DFT results

formula & space group & case & theory & result & lab value \\
\hline
LiHfIrGe & F-43m & - & PET-MAD-S 1.6 (machine-learned potential) & lowest optical phonon at the zone centre (negative if imaginary) 147.8 cm⁻¹ & - \\
orthorhombic tridymite (SiO2) & C2221 & +2% biaxial strain in the (100) plane & AM05 & computed band gap 5.70 eV & unstrained SiO2 (amorphous, fused silica): band gap 9.0 eV (298 K) \\